Calculated properties

When the Σ7 (321) symmetric tilt boundary about [-111] in CsCl-type NiAl with manganese in place of nickel (solute coverage of 3.26 nm⁻²) is calculated with LDA, the magnetic moment of the Mn solute is 2.68 μB.

When a zinc-for-gallium substitution next to an arsenic vacancy in zinc blende gallium monoarsenide (charge +1, spin 1/2, about Cs symmetry, nucleus: As with 4 Ga at 2.45 to 2.47 Å, 2.46 Å from the atom with the most spin, mean of 2 alike) is calculated with DD-PBE0 on HSE06 geometries (remark: this charge is never the stable one; the isotropic part lacks core polarization), the Fermi contact hyperfine constant of ⁷⁵As is 21.2 MHz and the axial hyperfine interaction parameter b for ⁷⁵As (where A∥ = a + 2b) is 12.3 MHz.

We ran optB88-vdW//rev-vdW-DF2 on N(CH3)2(ads) → CH3NCH2(ads) + H(ads) on Mo3Si(110) (Si termination, Si precoverage 11.8 nm⁻²) (supercell area of 1.35 nm²) (remark: the same calculation in rev-vdW-DF2 missed its lab check on clean surfaces' barriers; the barrier may be too low, as DFT didn't follow the whole path) and found that its change in apparent activation energy relative to the clean surface, both measured from the gas phase is 0.37 eV.

We ran PBEsol ΔSCF on r2SCAN+rVV10 geometries on a surface Ru atom (bonded to 6 Al and 4 Ru, and to Ru of the adsorbate; 0.1 Å above the adsorbate-free surface's top heavy atom; Ru-Al 2.56 to 2.66 Å, Ru-Ru 2.97 to 3.07 Å, Ru-adsorbate Ru 2.35 Å) beside intact adsorbed (benzene)(1,3-cyclohexadiene)ruthenium on clean (110) surface of RuAl (at a coverage of 1.00/nm²) (remark: its lab check passed, but had no case like this; partly dissociated, with a bond stretched by over 18%; its calibration, in a metal, may not carry over; at best metastable, as a reacted form is lower) and found that its Ru 3d5/2 binding energy (referenced to the Fermi level, calibrated to one measured line) is 279.08 eV.

We ran PBEsol on HSE06 geometries on a fluorine-for-oxygen substitution next to a tin-for-hafnium substitution in monoclinic hafnium(IV) oxide [No. 14] (charge state 0, total spin 1/2, O site with CN = 3 (avg. O–Hf 2.08 Å), point group ≈ C1) (remark: this charge is never the stable one) and found that its combined contribution of all fluorine atoms to the net spin magnetisation is 0.05 electrons, its combined contribution of all hafnium atoms to the net spin magnetisation is 0.09 electrons, its combined contribution of all oxygen atoms to the net spin magnetisation is 0.49 electrons and its combined contribution of all tin atoms to the net spin magnetisation is 0.37 electrons.

We ran r²SCAN on a carbon-for-arsenic substitution next to an oxygen-for-arsenic substitution in zinc blende aluminium arsenide (charge 0, Cs symmetry, local vibrational mode: the 2nd highest of 12 found about its light atoms) (remark: further local modes may be missing) and found that its fractional contribution of the defect's carbon atom to the kinetic energy of the mode is 0.83, its mode kinetic energy fraction on Al at 2.04 Å from the defect C atom (higher value of 2 such neighbors) is 0.07, its fraction of the mode's kinetic energy on an Al atom 2.04 Å from the defect's C (smaller fraction of 2 such atoms) is 0.07 and its displacement angle θ relative to ⟨110⟩ (defect C) is 0 deg.

When TiO2:Sb,Li (rutile, 3 Sb_Ti + 1 Li_Ti in 16 f.u.) (lowest-energy config. found, stress σ = 0, s.g. C2) is calculated with HSE06 on r2SCAN+rVV10 geometries (remark: not checked against measurements; the rutile cell can't hold a distortion that may lower it), the calculated bandgap is 3.5 eV.

We ran r2SCAN + transition-state theory on an O vacancy occupied by two H in amorphous In-Ga-Zn oxide with In:Ga:Zn = 3:1:2 (averaged over sites) (remark: a learned potential made the glass; not checked against measurements) and found that its log₁₀ Γ (Γ in s⁻¹), minimum-barrier H hop between metal sites, charge 0, T = 100 °C is 2.7 and its log₁₀ Γ (Γ in s⁻¹), minimum-barrier H hop between metal sites, charge 0, T = 250 °C is 5.4.

When the transition state of the gas-phase ligand exchange TaH3Cp2 + AlCl3 → TaH3CpCl + AlCpCl2 (singlet PES, step 1/2) is calculated with ωB97X-D3(BJ), the magnitude of ν_imag is 87 cm-1 and the Hirshfeld partial charge summed over the first reactant's atoms is 0.26 e.

When Be migration by the vacancy mechanism in TaB2 [P6/mmm] (on Ta's site, paired with a vacancy of Ta) is calculated with r²SCAN, the q_Bader(Be) at the transition state is 1.56 e, the μ(Be) at the transition state is 0 μB, the saddle-point relaxation volume is -0.8 Å^3, the shortest Be–B separation in the transition-state geometry is 2.01 Å and the shortest Be–Ta separation in the transition-state geometry is 2.47 Å.

When solid Fe(C13H15N2)2 (C13H15N2 has SMILES CC(C)(C)[N-]c1cccc2cccnc12) (molecular crystal, space group C2/c, 4 formula units per primitive cell) is calculated with r2SCAN-D4//rev-vdW-DF2 (remark: the same calculation in rev-vdW-DF2 missed its lab check on differences between like compounds), the static energy of sublimation ΔE_sub, phonons and molecular vibrations excluded is 156.7 kJ mol⁻¹, the heat of sublimation at 298 K (approximated as static energy − 2RT) is 151.8 kJ mol⁻¹ and the van der Waals (D4) contribution to the static-lattice sublimation energy is 108.8 kJ mol⁻¹.

When an O atom (bonded to 4 In at 2.09 to 2.29 Å) in amorphous oxide with a metal composition of In:Ga:Zn = 3:1:1 (melt-quench model no. 8, without defects) is calculated with LAK on r2SCAN geometries (remark: such values missed their lab check; a learned potential made the glass), the C_Q (e²qQ/h) of ¹⁷O is 2.88 MHz.

When the etch step (*O)2SiF2 + CF3(g) → (*O)SiF2(CF3) + *O• (CF3• breaking the Si-O back bond, from the Si side) on amorphous SiO2 with 4.1 F per nm² (at a site with one Si that starts bonded to F at 1.56, F at 1.58, O at 1.60 and O at 1.61 Å, whose 1.61 Å bond breaks, 1.45 nm² cell) is calculated with RPBE//r2SCAN+rVV10 (remark: not checked against measurements; one patch of a glass that a learned potential made; one site of one small amorphous model; the surface is metastable, as it has a lower form), the E_ads of the reactant (negative if bound) is 0.35 eV.

When the first transition state in the aqueous cleavage of the Si-N bond of Si(NH2)2(OH)-N(SiH3)2 (a cluster model of silicon nitride) by HO2⁻ (keeping its O-O bond) (3 further explicit waters, etchant at 1 mol/L, associative path; at this point: Si-O forms) is calculated with B3LYP-D4/C-PCM, the Si–N_LG distance (LG: leaving group) is 1.740 Å, the magnitude of the imaginary frequency ν‡ is 106 cm-1, the Si-O distance (forming bond) is 2.638 Å and the angle between the forming bond and the leaving-group bond is 87 deg.

When an O atom (bonded to 3 Ga; 3.32 Å from the defect) at interstitial H (charge -1; as H on metal; nearest metals Ga at 1.6 Å, In at 2.3 Å, Ga at 3.0 Å, In at 3.1 Å and Ga at 3.2 Å) in amorphous indium-gallium oxide (1:5 In:Ga) is calculated with r²SCAN (remark: such values missed their lab check; a learned potential made the glass; usually not the lowest form at this charge), the C_Q (e²qQ/h) of ¹⁷O is 4.67 MHz and the quadrupolar asymmetry parameter η_Q is 0.86.

We ran HSE06 on r2SCAN geometries on an O atom (bonded to 4 In; 3.62 Å from the defect) at interstitial H (charge -1; as H on metal; nearest metals In at 1.9 Å, In at 2.1 Å, In at 2.9 Å, In at 3.3 Å and In at 3.4 Å) in amorphous In2O3 (a-In2O3) (remark: such values missed their lab check; a learned potential made the glass; usually not the lowest form at this charge) and found that its C_Q (e²qQ/h) of ¹⁷O is 3.10 MHz.